DFT results

According to r2SCAN, Rb6Cs2TeSe3 (space group Fmm2, #42) has an electron effective mass of 0.33 m_e.